{"formula": "S(O)₂(OH)(OOH) + GeH₃(GeH₃) → H₂SO₄ + GeH₃(OGeH₃) (in water)", "case": "un-ionized molecules at 1 M in pure water, without explicit solvation", "xc": "r²SCAN-D4/SMD//B3LYP-D4", "remark": "checked against only a few measurements", "reaction Gibbs energy Δ_rG at 25 °C [kJ/mol]": -353.8}
{"formula": "HCl + Ge(OH)(OGeOH) → GeCl(OH) + Ge(OH)₂ (in water)", "case": "un-ionized molecules at 1 M in pure water, without explicit solvation", "xc": "PBE0-D3(BJ)/SMD//B3LYP-D4", "remark": "checked against only a few measurements", "reaction Gibbs energy Δ_rG at 25 °C [kJ/mol]": -48.7}
{"formula": "the aqueous reaction HF + Al(OH)2(NHAlCl2(H2O))(H2O) → Al(OH)2(NH2)(H2O) + AlFCl2(H2O)", "case": "undissociated molecules at 1 mol/L in pure water, no explicit solvent", "xc": "PBE0-D3(BJ)/SMD//B3LYP-D4", "remark": "checked against only a few measurements; the continuum hydrates HF too weakly", "reaction Gibbs energy Δ_rG at 25 °C [kJ/mol]": -70.2}
{"formula": "the aqueous reaction HF + Si(OH)3(SiH2F) → SiH3F + SiF(OH)3", "case": "undissociated molecules at 1 mol/L in pure water, no explicit solvent", "xc": "r²SCAN-D4/SMD//B3LYP-D4", "remark": "checked against only a few measurements; the continuum hydrates HF too weakly", "reaction Gibbs energy Δ_rG at 25 °C [kJ/mol]": -168.4}